Relaxed structures from a DFT study of Bi on As's site at the As core of the Frank partial of vacancy type in GaAs (F-43m)

They can include metastable forms and reference structures, such as a clean host or a free molecule. Learned potentials proposed many of the starting structures, and made any amorphous part.

The defect in the dipole's cell (As307BiGa308, charge +2), relaxed in r2SCAN:
616
Lattice="21.3215 -21.2769 -1.8854 20.0624 21.2769 1.9412 0 0 16.0337" pbc="T T T"
As 23.967 -11.872 0.047
Ga 26.284 -11.042 0.019
As 26.289 -8.585 0.027
Ga 21.697 -7.751 0.047
Ga 28.533 -7.613 0.001
As 33.07 -7.452 0.029
Ga 7.859 -6.667 0.046
As 21.705 -5.306 0.045
As 28.509 -5.207 0.019
Ga 24.007 -4.544 0.036
As 7.896 -4.199 0.038
Ga 30.551 -3.88 0.032
Ga 10.262 -3.671 -0.04
As 35.278 -3.728 0.05
Ga 3.341 -2.971 0.034
As 24.101 -2.11 0.032
Ga 29.541 -1.697 0.037
Ga 26.365 -1.225 0.018
As 3.478 -0.483 0.049
As 19.106 -18.338 0.093
Ga 21.491 -17.575 0.097
As 21.583 -15.113 0.073
Ga 23.937 -14.334 0.059
Ga 16.946 -14.094 0.074
As 16.999 -11.628 0.062
Ga 19.344 -10.943 0.061
Ga 12.433 -10.414 0.077
As 19.375 -8.493 0.055
As 12.447 -7.96 0.085
Ga 14.817 -7.411 0.056
Ga 35.275 -6.25 0.051
As 14.852 -4.983 0.058
Ga 17.195 -4.341 0.065
Ga 37.637 -2.844 0.057
As 17.254 -1.92 0.084
Ga 19.57 -1.177 0.068
Ga 12.632 -0.742 0.063
As 37.707 -0.35 0.051
Ga 10.889 3.316 0.648
As 12.681 1.585 0.96
Ga 9.508 7.444 1.747
As 9.573 9.945 1.825
As 7.374 6.124 1.914
As 14.092 7.68 1.916
As 16.314 11.036 1.949
Ga 11.688 11.337 1.909
Ga 27.469 -14.3 2.015
As 27.483 -11.801 2.02
Ga 29.704 -10.657 1.962
As 29.771 -8.187 2.005
Ga 25.146 -7.766 2.034
Ga 31.891 -6.779 2.031
As 25.146 -5.315 2.039
Ga 27.406 -4.387 2.022
As 31.887 -4.272 2.035
As 4.481 -3.86 2.038
Ga 34.053 -2.927 2.046
As 27.721 -1.957 2.029
As 13.713 -1.758 2.043
Ga 23.005 -1.252 2.046
As 34.064 -0.303 2.042
Ga 4.78 0.291 2.034
Ga 31.871 0.994 2.031
As 23.014 1.175 2.047
Ga 25.318 1.953 2.034
As 4.96 2.795 2.031
As 32.16 3.475 2.023
Ga 34.543 4.033 2.024
As 25.313 4.359 2.025
Ga 27.658 4.924 2.022
Ga 20.855 5.308 2.036
As 34.655 6.519 2.012
As 27.734 7.356 2.007
As 20.862 7.744 2.001
Ga 30.112 7.856 2.009
Ga 23.178 8.479 2.002
Ga 16.351 8.596 1.972
As 30.128 10.312 2
As 23.193 10.919 1.985
Ga 25.533 11.592 1.991
Ga 18.622 11.872 1.966
As 25.557 14.038 1.98
As 18.636 14.326 1.955
Ga 20.976 15.102 1.968
As 21.035 17.561 1.961
As 22.674 -18.407 2.107
Ga 17.936 -17.482 2.095
As 25.125 -15.15 2.06
As 18.062 -15.002 2.081
Ga 20.422 -14.269 2.078
As 20.476 -11.806 2.067
As 13.551 -11.341 2.07
Ga 22.811 -11.039 2.053
Ga 15.902 -10.725 2.073
As 22.836 -8.581 2.051
As 15.926 -8.277 2.071
As 8.958 -7.583 2.057
Ga 18.271 -7.628 2.065
Ga 11.308 -6.991 2.061
As 18.299 -5.191 2.068
As 11.318 -4.505 2.062
Ga 20.613 -4.458 2.058
Ga 13.728 -4.161 2.058
Ga 6.865 -3.226 2.053
As 20.698 -2.022 2.059
Ga 16.095 -1.097 2.068
As 7.117 -0.726 2.061
Ga 38.944 0.46 2.054
As 16.271 1.304 2.08
Ga 18.55 2.1 2.062
Ga 7.364 3.548 2.058
As 18.561 4.528 2.06
Ga 13.984 5.295 2.164
As 11.585 4.715 2.722
As 12.789 1.46 3.441
As 10.825 6.888 3.698
Ga 12.901 8.279 3.909
As 12.892 10.711 3.924
Ga 15.135 11.779 3.95
As 15.147 14.254 3.942
As 17.497 17.6 3.949
Ga 26.279 -11.044 4.03
As 26.285 -8.586 4.035
As 12.451 -7.946 4.044
Ga 28.52 -7.597 4.004
As 33.072 -7.461 4.035
As 28.502 -5.196 4.024
Ga 24.009 -4.546 4.049
Ga 30.549 -3.877 4.032
As 35.277 -3.731 4.047
Ga 3.339 -2.973 4.034
Ga 29.538 -1.696 4.016
Ga 26.364 -1.23 4.046
As 3.48 -0.487 4.012
Ga 1.147 0.396 4.002
As 30.533 0.498 4.04
Ga 35.356 0.52 4.037
Ga 21.889 2.018 4.045
Ga 15.111 2.124 4.019
As 35.619 3.05 4.033
Ga 3.737 3.651 4.005
As 28.741 4.113 4.046
As 21.937 4.451 4.042
Ga 31.129 4.475 4.04
Ga 24.243 5.192 4.046
As 31.217 6.932 4.019
Ga 33.579 7.477 4.021
As 24.286 7.62 4.005
As 17.451 7.788 3.993
Ga 26.625 8.27 3.99
Ga 19.753 8.592 4.003
As 26.648 10.702 3.989
As 19.753 11.036 3.977
Ga 29.022 11.235 4.002
Ga 22.081 11.791 3.986
As 22.112 14.245 3.975
Ga 24.464 14.947 3.986
Ga 17.466 15.133 3.957
Ga 19.864 18.399 3.96
As 19.96 20.877 3.953
As 19.104 -18.338 4.102
Ga 21.485 -17.576 4.108
As 21.584 -15.114 4.083
Ga 23.939 -14.336 4.07
Ga 16.946 -14.099 4.087
As 23.964 -11.874 4.056
As 17 -11.632 4.083
Ga 19.345 -10.944 4.075
Ga 12.44 -10.401 4.06
As 19.376 -8.492 4.075
Ga 21.699 -7.752 4.061
Ga 14.817 -7.388 4.08
Ga 7.857 -6.665 4.064
Ga 35.274 -6.255 4.054
As 21.706 -5.306 4.066
As 14.844 -4.952 4.084
Ga 17.193 -4.334 4.07
As 7.89 -4.195 4.074
Ga 37.635 -2.845 4.063
As 24.098 -2.112 4.058
As 17.258 -1.912 4.055
Ga 19.574 -1.172 4.051
Ga 12.688 -0.874 4.082
As 37.705 -0.35 4.055
As 26.396 1.15 4.056
As 19.592 1.26 4.081
As 8.557 2.569 4.099
As 15.191 4.512 4.098
Ga 17.465 5.362 4.06
Ga 10.256 -3.68 4.163
Ga 8.222 0.067 4.151
Ga 11.038 2.966 4.338
As 10.331 -1.252 4.782
Ga 28.613 1.825 4.805
Ga 9.512 7.362 5.796
As 9.591 9.893 5.816
Ga 29.706 -10.654 5.945
As 7.332 6.147 5.903
As 13.993 7.514 5.948
Ga 11.686 11.324 5.92
As 27.486 -11.8 6.03
As 29.771 -8.181 5.994
Ga 25.149 -7.766 6.044
Ga 31.888 -6.769 6.029
As 25.151 -5.316 6.049
Ga 27.409 -4.382 6.032
As 31.885 -4.26 6.038
As 4.459 -3.858 6.045
As 27.743 -1.954 6.039
As 34.126 -0.332 6.049
Ga 4.649 0.331 6.034
Ga 31.932 0.873 6.041
Ga 25.216 1.911 6.05
As 4.939 2.816 6.009
As 32.158 3.411 6.032
Ga 7.348 3.606 6.039
Ga 34.53 4.023 6.037
As 25.351 4.338 6.035
Ga 27.681 5.057 6.029
Ga 20.841 5.302 6.045
As 34.654 6.511 6.028
As 27.72 7.453 6.014
As 20.876 7.74 6
Ga 30.115 7.876 6.017
Ga 16.263 8.522 5.986
Ga 23.188 8.482 6.005
As 30.138 10.328 6.009
As 23.196 10.921 5.991
As 16.283 10.982 5.961
Ga 25.54 11.575 5.999
Ga 18.598 11.845 5.976
As 25.559 14.027 5.992
As 18.624 14.306 5.964
Ga 20.967 15.092 5.974
As 21.031 17.554 5.965
As 22.68 -18.404 6.116
Ga 17.938 -17.484 6.106
As 25.13 -15.146 6.078
As 18.065 -15.004 6.092
Ga 20.424 -14.271 6.088
Ga 27.477 -14.301 6.052
As 20.479 -11.808 6.077
As 13.541 -11.313 6.079
Ga 22.813 -11.04 6.064
Ga 15.896 -10.711 6.088
As 22.84 -8.583 6.062
As 15.915 -8.258 6.095
As 8.975 -7.588 6.064
Ga 18.262 -7.615 6.08
Ga 11.356 -7.104 6.073
As 18.278 -5.175 6.088
As 11.406 -4.674 6.076
Ga 20.596 -4.452 6.071
Ga 13.746 -4.046 6.084
Ga 6.823 -3.189 6.069
Ga 34.069 -2.941 6.051
As 20.647 -2.016 6.08
As 13.874 -1.607 6.066
Ga 22.966 -1.257 6.061
Ga 16.219 -1.044 6.07
As 6.905 -0.653 6.092
Ga 38.952 0.458 6.061
As 22.929 1.17 6.069
As 16.136 1.363 6.094
Ga 18.454 2.114 6.069
As 18.541 4.54 6.074
Ga 14.024 5.074 6.145
As 12.06 3.505 6.532
As 10.358 -1.206 7.303
Ga 28.615 1.83 7.277
As 10.68 6.911 7.838
Ga 12.669 -0.517 7.894
Ga 12.842 8.221 7.941
As 12.875 10.675 7.93
As 15.141 14.251 7.948
Ga 26.283 -11.041 8.043
As 26.29 -8.585 8.046
Ga 28.528 -7.601 8.009
As 33.068 -7.438 8.039
As 28.507 -5.198 8.029
As 7.909 -4.182 8.047
Ga 30.552 -3.875 8.042
Ga 10.268 -3.632 7.975
Ga 3.345 -2.961 8.049
Ga 26.365 -1.228 8.038
Ga 8.322 0.184 7.962
Ga 1.15 0.4 8.037
As 30.534 0.501 8.04
As 26.401 1.152 8.037
As 35.621 3.048 8.041
Ga 3.746 3.658 8.007
As 28.743 4.123 8.017
As 21.933 4.452 8.049
Ga 31.131 4.479 8.021
Ga 24.24 5.19 8.021
As 31.219 6.937 8.02
Ga 33.578 7.496 8.026
As 24.283 7.619 8.014
As 17.475 7.807 7.982
Ga 26.623 8.268 8.035
Ga 19.773 8.602 7.992
As 26.646 10.7 8.014
As 19.762 11.043 7.981
Ga 29.018 11.234 8.012
Ga 15.117 11.769 7.955
Ga 22.088 11.797 7.991
As 22.112 14.249 7.982
Ga 24.462 14.949 7.989
Ga 17.463 15.133 7.963
As 17.499 17.603 7.956
Ga 19.871 18.403 7.967
As 19.984 20.881 7.961
As 19.11 -18.337 8.113
Ga 21.496 -17.574 8.119
As 21.586 -15.113 8.094
Ga 23.941 -14.335 8.084
Ga 16.949 -14.095 8.095
As 23.968 -11.873 8.067
As 17.004 -11.628 8.088
Ga 19.348 -10.941 8.081
Ga 12.437 -10.401 8.094
As 19.378 -8.49 8.079
As 12.447 -7.941 8.105
Ga 21.701 -7.75 8.067
Ga 14.801 -7.341 8.096
Ga 7.868 -6.654 8.06
Ga 35.275 -6.246 8.063
As 21.707 -5.304 8.07
As 14.816 -4.886 8.117
Ga 24.01 -4.545 8.055
Ga 17.174 -4.299 8.093
As 35.278 -3.725 8.063
Ga 37.637 -2.843 8.071
As 24.099 -2.11 8.057
As 17.211 -1.874 8.129
Ga 29.54 -1.694 8.051
Ga 19.539 -1.157 8.097
As 3.486 -0.474 8.062
As 37.708 -0.349 8.068
Ga 35.359 0.519 8.062
As 19.531 1.275 8.096
Ga 21.845 2.02 8.078
Ga 15.043 2.136 8.148
As 8.549 2.836 8.072
Ga 17.469 5.389 8.088
Ga 10.581 4.455 8.23
As 15.209 4.531 8.165
As 12.638 1.884 8.343
Ga 9.459 7.601 9.813
As 14.119 7.667 9.93
As 9.528 10.053 9.882
Ga 11.686 11.358 9.921
Ga 29.663 -10.579 10.002
As 29.753 -8.128 10.032
Ga 31.89 -6.759 10.043
Ga 27.41 -4.388 10.04
As 31.885 -4.257 10.049
Ga 6.883 -3.189 10.049
As 27.728 -1.958 10.046
As 7.157 -0.671 10.035
Ga 4.798 0.31 10.039
Ga 31.874 0.995 10.048
As 4.934 2.815 10.03
As 32.162 3.476 10.04
Ga 7.305 3.625 10.036
Ga 34.545 4.033 10.042
As 25.31 4.36 10.044
Ga 27.656 4.927 10.04
As 7.355 6.195 9.96
As 34.657 6.52 10.031
As 27.735 7.359 10.024
As 20.869 7.749 10.008
Ga 30.114 7.861 10.027
Ga 23.183 8.483 10.013
Ga 16.368 8.606 9.981
As 30.133 10.319 10.018
As 23.2 10.926 9.999
As 16.318 11.042 9.963
Ga 25.539 11.601 10.006
Ga 18.628 11.878 9.981
As 25.566 14.049 9.996
As 18.64 14.331 9.971
Ga 20.98 15.108 9.984
As 21.039 17.567 9.977
As 22.687 -18.404 10.132
Ga 17.939 -17.485 10.114
As 25.128 -15.146 10.094
As 18.065 -15.006 10.099
Ga 20.424 -14.272 10.097
Ga 27.467 -14.291 10.069
As 20.48 -11.809 10.084
As 27.476 -11.787 10.057
As 13.551 -11.334 10.086
Ga 22.814 -11.041 10.073
Ga 15.899 -10.706 10.088
As 22.841 -8.584 10.069
As 15.921 -8.25 10.086
Ga 25.15 -7.767 10.054
As 8.969 -7.565 10.071
Ga 18.267 -7.609 10.082
Ga 11.318 -6.954 10.077
As 25.151 -5.317 10.056
As 18.286 -5.169 10.086
As 11.315 -4.458 10.08
Ga 20.604 -4.448 10.074
Ga 13.68 -3.918 10.09
As 4.497 -3.839 10.051
Ga 34.055 -2.921 10.06
As 20.677 -2.01 10.08
As 13.582 -1.447 10.081
Ga 22.99 -1.248 10.065
Ga 16.022 -1.017 10.112
As 34.067 -0.3 10.058
Ga 38.947 0.461 10.07
As 22.991 1.18 10.065
Ga 25.302 1.953 10.051
Ga 18.429 2.115 10.112
As 18.559 4.541 10.082
Ga 20.854 5.311 10.055
As 16.113 1.378 10.181
Ga 14.03 5.281 10.155
As 11.595 4.766 10.531
As 10.87 6.913 11.667
Ga 12.933 8.315 11.906
As 12.902 10.741 11.926
Ga 28.513 -7.581 12.042
As 33.073 -7.436 12.046
Ga 3.35 -2.96 12.048
Ga 29.542 -1.695 12.038
As 3.493 -0.475 12.021
Ga 1.155 0.401 12.017
As 8.468 2.569 12.041
Ga 3.756 3.655 12.038
As 31.219 6.936 12.036
Ga 33.581 7.482 12.037
As 24.285 7.624 12.021
As 17.48 7.81 12.002
Ga 26.626 8.276 12.007
Ga 19.776 8.604 12.01
As 26.653 10.711 12.005
As 19.767 11.05 11.991
Ga 29.028 11.249 12.017
Ga 15.147 11.8 11.962
Ga 22.093 11.803 11.999
As 15.152 14.271 11.955
As 22.125 14.258 11.99
Ga 24.477 14.963 12.001
Ga 17.473 15.144 11.971
As 17.501 17.609 11.964
Ga 19.869 18.406 11.976
As 19.965 20.882 11.969
As 19.109 -18.339 12.123
Ga 21.494 -17.579 12.131
As 21.583 -15.116 12.105
Ga 23.936 -14.339 12.096
Ga 16.946 -14.101 12.099
As 23.962 -11.876 12.08
As 17.001 -11.633 12.088
Ga 26.273 -11.039 12.061
Ga 19.346 -10.943 12.087
Ga 12.442 -10.392 12.074
As 26.283 -8.582 12.061
As 19.378 -8.492 12.082
As 12.448 -7.934 12.056
Ga 21.701 -7.751 12.073
Ga 14.801 -7.333 12.075
Ga 7.855 -6.66 12.075
Ga 35.279 -6.241 12.068
As 21.709 -5.306 12.074
As 28.499 -5.184 12.053
As 14.814 -4.877 12.068
Ga 24.011 -4.545 12.062
Ga 17.174 -4.304 12.086
As 7.884 -4.19 12.078
Ga 30.552 -3.876 12.056
As 35.279 -3.722 12.063
Ga 37.638 -2.84 12.079
As 24.101 -2.111 12.067
As 17.213 -1.881 12.075
Ga 19.539 -1.157 12.069
Ga 26.368 -1.23 12.059
As 37.708 -0.346 12.072
As 30.536 0.499 12.056
Ga 35.359 0.52 12.055
As 26.402 1.15 12.062
As 19.548 1.274 12.1
Ga 21.857 2.023 12.06
Ga 10.895 3.008 12.056
As 35.621 3.05 12.051
As 28.743 4.117 12.062
As 21.929 4.456 12.065
Ga 31.131 4.478 12.056
As 15.185 4.554 12.137
Ga 24.238 5.195 12.065
Ga 17.462 5.38 12.076
Ga 10.248 -3.674 12.186
Ga 8.209 0.055 12.171
Ga 14.925 2.176 12.185
Ga 12.621 -0.625 12.259
As 10.303 -1.263 12.828
Ga 28.617 1.828 12.816
As 12.667 1.686 12.982
Ga 9.553 7.441 13.797
As 9.587 9.955 13.814
As 7.394 6.144 13.934
As 14.118 7.71 13.947
Ga 11.692 11.358 13.921
As 27.494 -11.812 14.049
Ga 29.715 -10.664 13.97
As 29.774 -8.189 14.02
As 4.984 2.812 14.043
As 32.158 3.411 14.048
As 25.353 4.341 14.049
Ga 27.683 5.061 14.045
As 34.654 6.511 14.043
As 27.72 7.457 14.031
As 20.872 7.743 14.021
Ga 30.116 7.881 14.033
Ga 23.186 8.483 14.024
Ga 16.366 8.624 13.997
As 30.14 10.335 14.024
As 23.195 10.922 14.008
As 16.328 11.058 13.975
Ga 25.54 11.577 14.015
Ga 18.635 11.887 13.991
As 25.559 14.028 14.008
As 18.644 14.338 13.98
Ga 20.984 15.111 13.99
As 21.043 17.569 13.981
As 22.696 -18.406 14.138
Ga 17.935 -17.485 14.121
As 25.14 -15.152 14.095
As 18.061 -15.005 14.106
Ga 20.419 -14.271 14.103
Ga 27.494 -14.32 14.059
As 20.476 -11.808 14.092
As 13.54 -11.314 14.091
Ga 22.808 -11.038 14.081
Ga 15.896 -10.715 14.085
As 22.838 -8.581 14.077
As 15.915 -8.264 14.07
Ga 25.146 -7.761 14.064
As 8.97 -7.588 14.079
Ga 18.262 -7.62 14.084
Ga 11.353 -7.111 14.091
Ga 31.891 -6.774 14.053
As 25.15 -5.312 14.067
As 18.282 -5.183 14.081
As 11.407 -4.685 14.09
Ga 20.598 -4.455 14.076
Ga 27.408 -4.378 14.06
As 31.887 -4.264 14.061
Ga 13.749 -4.05 14.117
As 4.447 -3.872 14.061
Ga 6.809 -3.22 14.079
Ga 34.07 -2.942 14.071
As 20.652 -2.02 14.074
As 27.745 -1.951 14.059
As 13.846 -1.617 14.144
Ga 22.969 -1.258 14.067
Ga 16.189 -1.04 14.12
As 6.873 -0.699 14.09
As 34.127 -0.333 14.066
Ga 4.643 0.328 14.059
Ga 38.955 0.458 14.079
Ga 31.934 0.873 14.058
As 22.941 1.17 14.062
Ga 25.224 1.913 14.053
Ga 18.447 2.114 14.12
Ga 7.427 3.586 14.07
Ga 34.53 4.023 14.052
As 18.523 4.542 14.099
Ga 14.107 5.324 14.146
Ga 20.827 5.304 14.068
As 16.125 1.368 14.167
Bi 11.524 4.573 14.437
Ga 28.617 1.829 15.288
As 10.315 -1.239 15.353
As 10.859 6.958 15.766
Ga 12.906 8.337 15.923
As 12.9 10.757 15.938
Ga 8.223 0.063 16.01
As 26.403 1.154 16.047
Ga 3.774 3.648 16.033
As 28.743 4.121 16.031
Ga 31.131 4.479 16.036
Ga 24.241 5.192 16.036
As 31.218 6.937 16.035
Ga 33.577 7.495 16.04
As 24.281 7.62 16.033
As 17.47 7.794 16.012
Ga 19.768 8.592 16.02
As 26.643 10.699 16.031
As 19.759 11.038 16
Ga 29.015 11.234 16.028
Ga 15.145 11.81 15.972
Ga 22.084 11.79 16.01
As 22.107 14.242 15.999
As 15.152 14.28 15.966
Ga 24.454 14.938 16.007
Ga 17.475 15.148 15.981
As 17.505 17.614 15.973
Ga 19.877 18.409 15.984
As 19.99 20.885 15.977
Ga 1.148 0.399 16.058
As 30.534 0.499 16.056
Ga 35.357 0.517 16.08
As 19.602 1.255 16.087
Ga 21.895 2.018 16.082
As 8.529 2.579 16.142
As 35.619 3.047 16.057
As 21.936 4.451 16.063
Ga 17.429 5.363 16.116
Ga 26.621 8.267 16.053
Ga 15.032 2.151 16.225
As 15.131 4.546 16.185
